Calculations on polar orthorhombic (Pca21) Hf0.75Zr0.25O2 with Ti on 3.12% of the cation sites (stress-free, one quasi-random Hf23Zr8TiO64 cell, uniform polarization reversal through the tetragonal structure) with HSE06 on r2SCAN+rVV10 geometries yield a calculated E<sub>g</sub> (at the transition state) of 5.0 eV.
With HSE06 on r2SCAN+rVV10 geometries, we obtain for a bilayer of GaSe-type GaInTe2 (Te-In-Ga-Te from the bottom) on GaSe-type GaInTe2 (Te-Ga-In-Te from the bottom) in AbbA CbbC stacking (stacking order: bottom → top, anions: uppercase) (remark: not checked against measurements) a calculated E<sub>g</sub> of 1.6 eV.
Calculations on Sr-Hf co-doped wurtzite AlN with 25% Sr and 25% Hf on the cation sites (stress-free, one Al<sub>24</sub>Sr<sub>12</sub>Hf<sub>12</sub>N<sub>48</sub> SQS, homogeneous ferroelectric reversal along the path through the layered-hexagonal nonpolar reference) with HSE06 on r2SCAN+rVV10 geometries yield a calculated E<sub>g</sub> (at the transition state) of 2.1 eV.
With HSE06 on r2SCAN+rVV10 geometries, we obtain for HfO<sub>2</sub> + 6.25 at.% Ti (cation basis), orthorhombic Pbca, antipolar (coherent with the (001) plane of the polar phase at +1% biaxial strain, in its own most stable orientation, one SQS supercell (Hf<sub>30</sub>Ti<sub>2</sub>O<sub>64</sub>)) (remark: not checked against measurements) a calculated E<sub>g</sub> (counting any defect levels) of 4.7 eV.
With HSE06 on r2SCAN+rVV10 geometries, we obtain for an AbC–BaaB-stacked antiparallel van der Waals heterobilayer of GaSe-type AlSe on ZrS<sub>2</sub> (stacking notation starts at the bottom, capitals mark anions, common in-plane lattice imposed on the layers) (remark: not checked against measurements) a calculated E<sub>g</sub> of 1.3 eV.
With HSE06 on r2SCAN+rVV10 geometries, we obtain for 2D SiTe (monolayer, SnS prototype) (relaxed from a polar start) (remark: not checked against measurements; another form is lower than the polar one) a calculated E<sub>g</sub> of 0.6 eV.
With HSE06 on r2SCAN+rVV10 geometries, we obtain for polar o-ZrO<sub>2</sub> with 6.25% of the cations replaced by Nd and 1.56% of the O sites left vacant as compensation (coherent with the (001) plane of the polar phase at +2% biaxial strain, in its own most stable orientation, one SQS supercell (Zr<sub>30</sub>Nd<sub>2</sub>O<sub>63</sub>)) (remark: not checked against measurements; 4f levels left out) a calculated E<sub>g</sub> (counting any defect levels) of 4.9 eV.